First-principles data

[r2SCAN, by a search for non-collinear orders] As7Cu9La2Mn3 (space group P-6): M_tot (noncollinear) = 0.00 μB per formula unit
[r2SCAN+U, by a search for non-collinear orders] FeGeO3 clinopyroxene: M_tot (noncollinear) = 0.00 μB per formula unit
[r2SCAN, by a search for non-collinear orders] IrMn3Sc2 (space group C2/m): M_tot (noncollinear) = 2.34 μB per formula unit
[r2SCAN+U, by a search for non-collinear orders] inverse spinel NiFe2O4 (space group Imma): M_tot (noncollinear) = 2.00 μB per formula unit
[r2SCAN, by a search for non-collinear orders] FeNdRu (space group Imma) (remark: 4f moments left out): M_tot (noncollinear) = 2.88 μB per formula unit
[r2SCAN, by a search for non-collinear orders] hexagonal GaMn3: M_tot (noncollinear) = 0.00 μB per formula unit
[r2SCAN+U, by a search for non-collinear orders] Fe3MgO5 (space group Cmcm): M_tot (noncollinear) = 0.00 μB per formula unit
[r2SCAN, by a search for non-collinear orders] hexagonal GaMnPt (space group P6_3/mmc): M_tot (noncollinear) = 3.65 μB per formula unit
[r2SCAN+U, by a search for non-collinear orders] delafossite AgFeO2 (space group R-3m): M_tot (noncollinear) = 0.00 μB per formula unit